DFT results

| crystal | symmetry | functional | result |
|---|---|---|---|
| Ba₆Co₂ON₆ | No. 148 | r2SCAN | nearest neighbours (Co–N) 1.72 Å; nearest neighbours (Ba–O) 2.69 Å |
| orthorhombic LiTiO(PO₄) | - | r2SCAN | nearest neighbours (P–O) 1.53 Å; nearest neighbours (Ti–O) 1.72 Å; nearest neighbours (Li–O) 2.05 Å |